## tetragonal As4BeSi2Zn [I-42m]
r²SCAN results
formation energy from the elements: -0.27 eV atom⁻¹

## tetragonal CuGaTe4Zn2 [I-42m]
GGA-PBEsol results
formation energy from the elements: -0.31 eV atom⁻¹